Calculated properties

When N₂H₄ adsorbed on the Mo(321) surface with 2.4 preadsorbed Cp ligands per nm² (slab cell with a surface area of 1.67 nm²) is calculated with RPBE//rev-vdW-DF2 (remark: the same calculation in rev-vdW-DF2 missed its lab check on clean surfaces; the layer has a lower arrangement that the search missed; the clean surface's cell may differ in width), the adsorption energy penalty vs. the clean surface (positive = weaker binding) is 0.63 eV.

We ran rev-vdW-DF2 on SiI₂ adsorbed on Ni-terminated δ-Ni₂Si(100) (axes b < a < c) precovered with 13.4 Si per nm² (slab cell with a surface area of 1.05 nm²) (remark: this method missed its lab check on clean surfaces; the surface itself rearranges; a bond is so stretched that an adsorbate may be little more than its pieces; the clean surface was searched harder than the layer) and found that its adsorption energy penalty vs. the clean surface (positive = weaker binding) is 1.33 eV.

When SiH₃CH₃ adsorbed on the CH₃-precovered Si-terminated NbSi₂(101̄2) surface (7.8 CH₃/nm²) (slab cell with a surface area of 1.53 nm²) is calculated with RPBE//rev-vdW-DF2 (remark: the same calculation in rev-vdW-DF2 missed its lab check on clean surfaces; the surface itself rearranges; may include a further rebuilding of the surface; it binds differently on the clean surface), the adsorption energy penalty vs. the clean surface (positive = weaker binding) is 0.21 eV.

We ran RPBE//rev-vdW-DF2 on Mo(N(CH3)2)4 adsorbed on Si-terminated tetragonal MoSi2(112) precovered with 4.8 CH3 per nm² (1.65 nm² cell) (remark: the same calculation in rev-vdW-DF2 missed its lab check on clean surfaces; an adsorbed state may be short-lived; it binds differently on the clean surface) and found that its adsorption energy penalty vs. the clean surface (positive = weaker binding) is 0.62 eV.

When Rh(acac)(cod) adsorbed on Rh(111) precovered with 23.5 B per nm² (1.57 nm² cell, acac: acetylacetonate, cod: 1,5-cyclooctadiene) is calculated with RPBE//rev-vdW-DF2 (remark: the same calculation in rev-vdW-DF2 missed its lab check on clean surfaces; the surface itself rearranges; an adsorbed state may be short-lived; the layer has a lower arrangement that the search missed; the search may have missed a lower arrangement of the layer; it binds differently on the clean surface), the adsorption energy penalty vs. the clean surface (positive = weaker binding) is -0.71 eV.

When SiH3N(CH3)2 adsorbed on Co/Si-terminated CoSi(100) precovered with 13.7 Si per nm² (1.17 nm² cell) is calculated with RPBE//rev-vdW-DF2 (remark: the same calculation in rev-vdW-DF2 missed its lab check on clean surfaces; an adsorbed state may be short-lived; it may split as it lands; it binds differently on the clean surface), the adsorption energy penalty vs. the clean surface (positive = weaker binding) is 0.77 eV.

We ran rev-vdW-DF2 on BH3 adsorbed on Ir(211) precovered with 14.6 F per nm² (1.09 nm² cell) (remark: this method missed its lab check on clean surfaces; the layer rearranges into a higher form than its reference, and a lower one may exist; an adsorbed state may be short-lived; the layer has a lower arrangement that the search missed) and found that its adsorption energy penalty vs. the clean surface (positive = weaker binding) is 0.74 eV.

When Al(C2H5)3 adsorbed on Al/Sc-terminated Al3Sc(111) precovered with 2.5 (Cp) per nm² (2.03 nm² cell) is calculated with RPBE//rev-vdW-DF2 (remark: the same calculation in rev-vdW-DF2 missed its lab check on clean surfaces; the surface itself rearranges; the clean surface's cell may differ in width), the adsorption energy penalty vs. the clean surface (positive = weaker binding) is 0.76 eV.